First-principles data

S$_4$SnW in Cm, No. 8, $\mathrm{Ta_{W}}$ defect, substitution level 1/6 by rev-vdW-DF2 -> density of states within about 0.4 eV of the Fermi level 0.401 states/eV per atom
tungsten diarsenide (WAs$_2$) in C2/m, No. 12, $\mathrm{Te_{As}}$ defect (6-fold site), substitution level 1/24 by LAK -> density of states within about 0.4 eV of the Fermi level 0.379 states/eV per atom
KNi$_2$P$_2$Sb$_2$ in Immm, No. 71, $\mathrm{Al_{Ni}}$ defect, dopant: Al, 25% by DFT-PBEsol -> density of states within about 0.4 eV of the Fermi level 0.363 states/eV per atom
InSTi$_2$ in R3m, No. 160, $\mathrm{B_{S}}$ defect, substitution level 1/7 by MS0 -> density of states within about 0.4 eV of the Fermi level 0.645 states/eV per atom